DFT results

r2SCAN gives HfZr$_{5}$N$_{8}$(01$\bar{1}$2) surface in #166 (remark: may be polar) a surface energy of 2.16 J/m2.